Computed values

Calculations on In2Al2SbAs3 (P-4m2) (+0.75% uniaxial strain along [001]) with PBEsol yield a lowest optical phonon at the zone centre (negative if imaginary) of 34.55 cm⁻¹.

With LDA, we obtain for Ni3O8 (R-3) (remark: not the ground state) a magnetic moment of 0.00 μB/atom.

With PBEsol, we obtain for Ag3C3N3TeS2 (Cm) (remark: doubtful: it relaxed to a cell whose proportions differ from the given one's by over 8%) a mean electronic relative permittivity of 4.006 and a long-wavelength refractive index (mean over directions) of 2.002.

With HISS, we obtain for IrPdSi2 (Pmc21) a density of states within about 0.2 eV of the Fermi level of 0.128 states/eV per atom.

With rev-vdW-DF2, we obtain for Au₂AgTeSe₃I (Cm) (+3% uniaxial strain along [001]) (remark: doubtful: it relaxed to a cell whose proportions differ from the given one's by over 8%) a lowest optical phonon at the zone centre (negative if imaginary) of 14.99 cm⁻¹.

Calculations on Sc₆AsP₂Se₃ (C2/m) with PET-MAD-S 1.6 (machine-learned potential) yield a volume of 19.8 Å³/atom.

With HSE06, we obtain for PdP₂S₆ (Pmna) a formation energy of -0.25 eV/atom.

With r2SCAN+rVV10, we obtain for HfW2S2Se4 (P3m1) (remark: without LO-TO splitting) a highest zone-center phonon of 352 cm-1.